We ran HSE03 on Cr3Si-type PtV₃ and found that its near-Fermi-level density of states (DOS, window half-width ≈ 0.4 eV) is 0.856 states/eV per atom, its Voigt–Reuss–Hill shear modulus is 120.8 GPa, its Hill Young's modulus EH is 311.6 GPa, its second-order elastic constant C11 is 466.4 GPa, its second-order elastic constant C12 is 136.5 GPa and its second-order elastic constant C44 is 97.95 GPa.

We ran r2SCAN+D3(BJ) on a silicon atom occupying an indium lattice site (Si_In) (site 2 of 2) in In₂Te₅ in No. 1 (site fraction 1/8) and found that its unit-cell edge length a is 4.386 Å, its b-axis lattice constant is 8.484 Å, its c lattice constant is 13.61 Å, its average bond length at the dopant site (4 nearest neighbors) is 2.569 Å and its relative change in volume per atom is -0.905 %.

As measured, undoped AgAlS2 (chalcopyrite, I-42d) has a band gap of 3.13 eV. When a tin atom occupying a sulfur lattice site (Sn_S) in chalcopyrite AgAlS₂ (doped with 25% tin) is calculated with HSE06 hybrid DFT, the calculated largest energy gap near the Fermi level is 1.146 eV and the calculated energy gap between occupied and unoccupied states is 1.146 eV.

In experiments on CePdSb (phase not stated), the ordered moment is 0.9 μB (for Ce, low temperature). We ran HSE12 on CePdSb in No. 194 and found that its near-Fermi-level density of states (DOS, window half-width ≈ 0.4 eV) is 0.260 states/eV per atom, its spin polarization around the Fermi energy is 26.22 % and its largest atomic spin magnetic moment is 1.004 μ_B.

We ran r2SCAN+rVV10 on P substituting for O (site 3 of 5) in B-type Sc2O3 in C2/m (1 in 27) and found that its substitutional energy is 8.19 eV.

We ran DFT-LDA on CaN₃Ti₂(010) in No. 71 (8.3 Å thick) and found that its E_vac − EF is 3.01 eV.

When Ag₂Se₃Sn in No. 43 is calculated with DFT (PBEsol), the V/N is 26.8 Å³ per atom.

When AuBaGeIn₂(100) in No. 107 (7.0 Å thick) is calculated with DFT-LDA, the E_vac − EF is 3.89 eV.

When a neutral Cu-on-S antisite in BaLaCuS2Se in Cmcm (36-atom cell, from the pure elements) is calculated with vdW-DF3-opt1 (remark: doubtful: it includes the strain energy of another functional's geometry), the defect formation energy is 4.99 eV.

We ran DFT (PBEsol) on the (100) surface of TlIn4I5 in Immm (9.6 Å film) and found that its E_vac − E_VBM is 4.81 eV.

We ran DFT (PBEsol) on CdMg₃O₈Sn₂ in No. 6 and found that its calculated E_gap is 2.21 eV.

When AlFe₂Ti₃(101) in No. 123 (5.6 Å thick) is calculated with r2SCAN meta-GGA, the average nearest-neighbour interatomic distance is 2.429 Å, the separation of the film's two opposite outermost atomic planes is 4.275 Å and the min. internuclear distance is 2.303 Å.

We ran DFT-LDA on Al₂Ga₂Mn₃(100) in No. 12 (4.0 Å thick) and found that its magnetization M is 1.41 μB per atom.

We ran r2SCAN+rVV10 on Co₂Fe₈Si in No. 12 and found that its heat of formation is -0.13 eV/atom.

When Pd8Cu2In in C2/m is calculated with SevenNet-0 (machine-learned potential), the Voigt–Reuss–Hill shear modulus is 27.46 GPa, the Hill Young's modulus EH is 77.55 GPa, the Voigt-Reuss-Hill Poisson ratio ν_VRH is 0.412, the polycrystalline longitudinal sound velocity is 4.135 km/s, the polycrystalline transverse sound velocity is 1.598 km/s and the Debye temperature from elastic constants is 217.1 K.

When neutral interstitial carbon (Cᵢ) in COZr₆ in No. 155 (32 atoms/cell) is calculated with optB88-vdW, the near-Fermi-level density of states (DOS, window half-width ≈ 0.4 eV) is 0.846 states/eV per atom.

We ran DFT (PBEsol) on Ca₃Pd₄Zr(110) in No. 123 (9.6 Å thick) and found that its surface formation energy is 0.93 J m-2.

We ran HSE06 hybrid DFT on an ultrathin sheet of AgCrP₂S₆ in No. 13 (layer count 2) (remark: not the ground state; doubtful) and found that its orientationally averaged effective hole mass (harmonic average) is 5.138 m_0.

We ran DFT (PBEsol) on LaAu2In2 in I4/mmm and found that its minimum optical phonon frequency ω_min at the Γ point (imaginary modes negative) is 43.65 cm^-1.

We ran DFT (PBEsol) on Al₄Co₇RuTa₄ in No. 215 and found that its V/N is 13.0 Å³ per atom.

When CuGaPd in No. 107 is calculated with BEEF-vdW (remark: doubtful: it includes the strain energy of another functional's geometry), the heat of formation is -0.30 eV/atom.

When NiPtScSn(110) in No. 216 (6.8 Å thick) is calculated with r2SCAN meta-GGA, the surface formation energy is 1.18 J m-2.

We ran r2SCAN meta-GGA on the neutral selenium vacancy (V_Se) (site 2 of 5) in Se₁₀Ti₄Zr in No. 164 (45 atoms/cell) and found that its near-Fermi-level density of states (DOS, window half-width ≈ 0.4 eV) is 0.395 states/eV per atom.

When an arsenic atom occupying a selenium lattice site (As_Se) (next to 1 Nb and 2 Zr) in a sheet of NbSe₆Zr₂ (site fraction 1/18) is calculated with PET-OMAD-S (machine-learned potential), the substitutional energy is 1.39 eV.